Calculated properties

compound, symmetry, case, functional, "proportion of states on the magnetic ions at the poorer edge of the DMFT band gap, defined as 0 if the gap is absent or set by a broad band [%]"
C1 Mn3 Os1 Ta2, P4/mmm, "double counting: fixed, kelvin: 600", PBEsol+DMFT at 600 K with a fixed double counting, 0.0
Cr2 Ga1 Sc1, Fm-3m, "double counting: following, kelvin: 600", PBEsol+DMFT at 600 K, 0.0
Cr1 In1 O3, R-3, "double counting: following, kelvin: 600", PBEsol+DMFT at 600 K, 69
Fe2 Sc1, Fd-3m, "double counting: fixed, kelvin: 600", PBEsol+DMFT at 600 K with a fixed double counting, 0.0